DFT results

Compound; Case; Theory; Remark; Result
reaction RhCp(CO)* → Rh(CO)* + (Cp)* on Rh(111); -; harmonic transition-state theory on optB88-vdW//rev-vdW-DF2; "the same calculation in rev-vdW-DF2 missed its lab check on barriers; an adsorbate's ring lies on the surface, and has nearly left its metal; DFT didn't follow the whole path"; "log10(kf/s⁻¹) at 200 °C 6.6; log10(kf/s⁻¹) at 300 °C 7.8; log10(kf/s⁻¹) at 400 °C 8.6"
surface reaction Mo(C6H6)* + O* → Mo* + cyclo[CH(O)CHCHCHCHCH]* at the Mo(321) facet; -; harmonic transition-state theory on RPBE//rev-vdW-DF2; "an adsorbate's ring lies on the surface, and has nearly left its metal; the barrier may be far too high, as the path may not begin at the reactant's lowest pose; the path's real top is probably higher; only an estimate, as no saddle converged"; "common logarithm of the rate constant of the forward reaction in s⁻¹ per site, at 200 °C and unit coverages -14.0; common logarithm of the rate constant of the forward reaction in s⁻¹ per site, at 300 °C and unit coverages -9.1; common logarithm of the rate constant of the forward reaction in s⁻¹ per site, at 400 °C and unit coverages -5.8"
reaction RuO(EtCp)* → RuO* + (EtCp)* on Ru(10-11); -; harmonic transition-state theory on RPBE//rev-vdW-DF2; DFT didn't follow the whole path; "log10(kf/s⁻¹) at 200 °C -7.1; log10(kf/s⁻¹) at 300 °C -3.8; log10(kf/s⁻¹) at 400 °C -1.5; log10 of the backward rate constant in site⁻¹ s⁻¹ at 300 °C and unit coverages -0.4"
CCHCHCHCHC* → CCHCHCHCC* + H* on Ir(111) precovered with 3.9 N/nm²; slab area 1.03 × 10⁻¹⁴ cm² per cell; harmonic transition-state theory on r²SCAN+rVV10//rev-vdW-DF2; "the same calculation in rev-vdW-DF2 missed its lab check on clean surfaces' barriers; the layer rearranges into a higher form than its reference, and a lower one may exist"; "log10(kf/s⁻¹) at 200 °C -3.9; log10(kf/s⁻¹) at 300 °C -0.7; log10(kf/s⁻¹) at 400 °C 1.5"